Computed values

We ran r²SCAN on Sn₇Ti₃ScSbO₁₆ (P2/m, #10) and found that its mean surface energy of the equilibrium shape is 0.43 J/m², its share of the equilibrium shape on its main form of face is 21 %, its flatness of the equilibrium shape is 1.01, its elongation of the equilibrium shape is 2.3, its sphericity of the equilibrium shape is 0.87 and its formation energy of a 5 nm particle is -2.162 eV per atom.

We ran r²SCAN on Co₃GdBaB₃F (P4/nmm, #129) and found that its mean surface energy of the equilibrium shape is 1.23 J/m², its share of the equilibrium shape on its main form of face is 53 %, its flatness of the equilibrium shape is 2.36, its elongation of the equilibrium shape is 1, its sphericity of the equilibrium shape is 0.80 and its formation energy of a 5 nm particle is -0.839 eV per atom.